When an In–H defect pair (In(Hf)–H(i)) in monoclinic hafnium dioxide (total magnetization (μB): 1 for q = -1, 0 for q = -2, metastable minimum for q = -2) is calculated with HISS (remark: one charge is never the lowest (negative U); a lower electronic state was found; the pair isn't bound at some charges; the host also self-traps holes; such values missed their lab check), the classical (Franck-Condon) emission energy for radiative hole capture at charge -2 is 5.65 eV.